Simulation summary

Q: What does r2SCAN+U give for V2Si2O7 (space group P-1)?
A: The bulk modulus divided by modulus of rigidity is 2.18, the longitudinal sound velocity vL is 8.65 km s⁻¹, the transverse sound velocity is 4.61 km s⁻¹, the Debye velocity is 5.15 km s⁻¹, the ΘD is 694 K and the minimum lattice contribution to the thermal conductivity is 2.0 W m⁻¹ K⁻¹.

Task: estimate the r2SCAN+rVV10 result for C12H18NiO4 (space group P-1).
Answer: bulk modulus divided by modulus of rigidity 1.92, longitudinal sound velocity vL 3.70 km s⁻¹, transverse sound velocity 2.05 km s⁻¹, Debye velocity 2.29 km s⁻¹, ΘD 336 K and minimum lattice contribution to the thermal conductivity 1.1 W m⁻¹ K⁻¹

Task: estimate the r2SCAN result for La2Ir4Ga3Sb (space group P-4m2) (remark: metallic, and in good metals electrons carry most of the heat).
Answer: bulk modulus divided by modulus of rigidity 3.79, longitudinal sound velocity vL 4.09 km s⁻¹, transverse sound velocity 1.81 km s⁻¹, Debye velocity 2.04 km s⁻¹, ΘD 225 K and minimum lattice contribution to the thermal conductivity 0.59 W m⁻¹ K⁻¹

Task: estimate the r2SCAN result for TcAl12 (space group Im-3) (remark: metallic, and in good metals electrons carry most of the heat).
Answer: bulk modulus divided by modulus of rigidity 1.25, longitudinal sound velocity vL 7.97 km s⁻¹, transverse sound velocity 4.96 km s⁻¹, Debye velocity 5.46 km s⁻¹, ΘD 644 K and minimum lattice contribution to the thermal conductivity 1.6 W m⁻¹ K⁻¹

Q: What does r2SCAN give for Sr2Pd4GeAs3 (space group P-4m2) (remark: metallic, and in good metals electrons carry most of the heat)?
A: The bulk modulus divided by modulus of rigidity is 3.26, the longitudinal sound velocity vL is 4.22 km s⁻¹, the transverse sound velocity is 1.97 km s⁻¹, the Debye velocity is 2.22 km s⁻¹, the ΘD is 244 K and the minimum lattice contribution to the thermal conductivity is 0.62 W m⁻¹ K⁻¹.

Task: estimate the r2SCAN result for La3Au2In (space group P4/mmm) (remark: metallic, and in good metals electrons carry most of the heat).
Answer: bulk modulus divided by modulus of rigidity 3.20, longitudinal sound velocity vL 3.15 km s⁻¹, transverse sound velocity 1.48 km s⁻¹, Debye velocity 1.66 km s⁻¹, ΘD 163 K and minimum lattice contribution to the thermal conductivity 0.37 W m⁻¹ K⁻¹

Task: estimate the r2SCAN result for La4MgZn2Ga (space group R-3m) (remark: metallic, and in good metals electrons carry most of the heat).
Answer: bulk modulus divided by modulus of rigidity 2.09, longitudinal sound velocity vL 3.55 km s⁻¹, transverse sound velocity 1.92 km s⁻¹, Debye velocity 2.14 km s⁻¹, ΘD 210 K and minimum lattice contribution to the thermal conductivity 0.45 W m⁻¹ K⁻¹

Q: What does r2SCAN+rVV10 give for SrCaMgSbP (space group Cmc21)?
A: The bulk modulus divided by modulus of rigidity is 1.57, the longitudinal sound velocity vL is 4.78 km s⁻¹, the transverse sound velocity is 2.81 km s⁻¹, the Debye velocity is 3.11 km s⁻¹, the ΘD is 304 K and the minimum lattice contribution to the thermal conductivity is 0.62 W m⁻¹ K⁻¹.

Q: What does r2SCAN give for PdPt2B (space group Cmcm) (remark: metallic, and in good metals electrons carry most of the heat)?
A: The bulk modulus divided by modulus of rigidity is 4.51, the longitudinal sound velocity vL is 4.34 km s⁻¹, the transverse sound velocity is 1.80 km s⁻¹, the Debye velocity is 2.03 km s⁻¹, the ΘD is 255 K and the minimum lattice contribution to the thermal conductivity is 0.78 W m⁻¹ K⁻¹.

Task: estimate the r2SCAN+U result for Mg3Mn3O4(BO3)2 (space group P1).
Answer: bulk modulus divided by modulus of rigidity 2.21, longitudinal sound velocity vL 8.04 km s⁻¹, transverse sound velocity 4.27 km s⁻¹, Debye velocity 4.77 km s⁻¹, ΘD 665 K and minimum lattice contribution to the thermal conductivity 2.0 W m⁻¹ K⁻¹

Q: What does r2SCAN give for potassium trifluoroargentate(II) (space group Pnma)?
A: The bulk modulus divided by modulus of rigidity is 3.26, the longitudinal sound velocity vL is 4.09 km s⁻¹, the transverse sound velocity is 1.91 km s⁻¹, the Debye velocity is 2.15 km s⁻¹, the ΘD is 254 K and the minimum lattice contribution to the thermal conductivity is 0.69 W m⁻¹ K⁻¹.

Task: estimate the r2SCAN+U result for AlTiW2O8 (space group P-1).
Answer: bulk modulus divided by modulus of rigidity 2.38, longitudinal sound velocity vL 6.94 km s⁻¹, transverse sound velocity 3.60 km s⁻¹, Debye velocity 4.03 km s⁻¹, ΘD 548 K and minimum lattice contribution to the thermal conductivity 1.6 W m⁻¹ K⁻¹

Task: estimate the r2SCAN result for BaY2Mg3 (space group P4/mmm) (remark: metallic, and in good metals electrons carry most of the heat).
Answer: bulk modulus divided by modulus of rigidity 1.74, longitudinal sound velocity vL 3.95 km s⁻¹, transverse sound velocity 2.26 km s⁻¹, Debye velocity 2.51 km s⁻¹, ΘD 236 K and minimum lattice contribution to the thermal conductivity 0.47 W m⁻¹ K⁻¹

Q: What does r2SCAN give for YCr2Si2C (space group P4/mmm) (remark: metallic, and in good metals electrons carry most of the heat)?
A: The bulk modulus divided by modulus of rigidity is 1.45, the longitudinal sound velocity vL is 7.54 km s⁻¹, the transverse sound velocity is 4.52 km s⁻¹, the Debye velocity is 5.00 km s⁻¹, the ΘD is 619 K and the minimum lattice contribution to the thermal conductivity is 1.6 W m⁻¹ K⁻¹.

Q: What does r2SCAN give for wurtzite beryllium sulfide?
A: The bulk modulus divided by modulus of rigidity is 1.41, the longitudinal sound velocity vL is 8.95 km s⁻¹, the transverse sound velocity is 5.41 km s⁻¹, the Debye velocity is 5.98 km s⁻¹, the ΘD is 731 K and the minimum lattice contribution to the thermal conductivity is 1.9 W m⁻¹ K⁻¹.

Task: estimate the r2SCAN result for La2Rh4AuSb3 (space group P-4m2) (remark: metallic, and in good metals electrons carry most of the heat).
Answer: bulk modulus divided by modulus of rigidity 4.26, longitudinal sound velocity vL 4.14 km s⁻¹, transverse sound velocity 1.75 km s⁻¹, Debye velocity 1.98 km s⁻¹, ΘD 212 K and minimum lattice contribution to the thermal conductivity 0.55 W m⁻¹ K⁻¹

Task: estimate the r2SCAN result for Pt3Si2 (space group Cmcm) (remark: metallic, and in good metals electrons carry most of the heat).
Answer: bulk modulus divided by modulus of rigidity 3.33, longitudinal sound velocity vL 4.64 km s⁻¹, transverse sound velocity 2.15 km s⁻¹, Debye velocity 2.42 km s⁻¹, ΘD 292 K and minimum lattice contribution to the thermal conductivity 0.82 W m⁻¹ K⁻¹

Task: estimate the r2SCAN result for Pd2AgGa6 (space group C2/m) (remark: metallic, and in good metals electrons carry most of the heat).
Answer: bulk modulus divided by modulus of rigidity 3.22, longitudinal sound velocity vL 3.77 km s⁻¹, transverse sound velocity 1.77 km s⁻¹, Debye velocity 1.99 km s⁻¹, ΘD 231 K and minimum lattice contribution to the thermal conductivity 0.62 W m⁻¹ K⁻¹

Task: estimate the r2SCAN result for YZrAu6 (space group Pmm2) (remark: metallic, and in good metals electrons carry most of the heat).
Answer: bulk modulus divided by modulus of rigidity 3.35, longitudinal sound velocity vL 3.55 km s⁻¹, transverse sound velocity 1.64 km s⁻¹, Debye velocity 1.85 km s⁻¹, ΘD 206 K and minimum lattice contribution to the thermal conductivity 0.53 W m⁻¹ K⁻¹

Q: What does r2SCAN give for Fe6Ga2Al (space group C2/m) (remark: metallic, and in good metals electrons carry most of the heat)?
A: The bulk modulus divided by modulus of rigidity is 2.74, the longitudinal sound velocity vL is 5.60 km s⁻¹, the transverse sound velocity is 2.78 km s⁻¹, the Debye velocity is 3.12 km s⁻¹, the ΘD is 400 K and the minimum lattice contribution to the thermal conductivity is 1.2 W m⁻¹ K⁻¹.

Task: estimate the r2SCAN result for delta′-LiAl3 (space group Pm-3m) (remark: metallic, and in good metals electrons carry most of the heat).
Answer: bulk modulus divided by modulus of rigidity 1.40, longitudinal sound velocity vL 7.74 km s⁻¹, transverse sound velocity 4.69 km s⁻¹, Debye velocity 5.18 km s⁻¹, ΘD 612 K and minimum lattice contribution to the thermal conductivity 1.5 W m⁻¹ K⁻¹

Q: What does r2SCAN give for ZrPtZn11 (space group C2/m) (remark: metallic, and in good metals electrons carry most of the heat)?
A: The bulk modulus divided by modulus of rigidity is 2.02, the longitudinal sound velocity vL is 4.71 km s⁻¹, the transverse sound velocity is 2.57 km s⁻¹, the Debye velocity is 2.87 km s⁻¹, the ΘD is 348 K and the minimum lattice contribution to the thermal conductivity is 0.91 W m⁻¹ K⁻¹.

Task: estimate the r2SCAN result for MnTi4S8 (space group C2/m) (remark: metallic, and in good metals electrons carry most of the heat).
Answer: bulk modulus divided by modulus of rigidity 1.51, longitudinal sound velocity vL 5.52 km s⁻¹, transverse sound velocity 3.27 km s⁻¹, Debye velocity 3.63 km s⁻¹, ΘD 405 K and minimum lattice contribution to the thermal conductivity 0.94 W m⁻¹ K⁻¹

Q: What does r2SCAN give for Sr9In4 (space group I4/m) (remark: metallic, and in good metals electrons carry most of the heat)?
A: The bulk modulus divided by modulus of rigidity is 2.89, the longitudinal sound velocity vL is 2.84 km s⁻¹, the transverse sound velocity is 1.38 km s⁻¹, the Debye velocity is 1.55 km s⁻¹, the ΘD is 135 K and the minimum lattice contribution to the thermal conductivity is 0.27 W m⁻¹ K⁻¹.